calcium difluoride (Fm-3m, cubic), Pt_i defect; HSE; distance from the Pt atom to its nearest neighbour, F (charge +2) 2.01 Å; distance from the Pt atom to its nearest neighbour, F (charge +1) 2.24 Å; distance from the Pt atom to its nearest neighbour, F (charge 0) 1.98 Å; distance from the Pt atom to its nearest neighbour, Ca (charge -2) 2.51 Å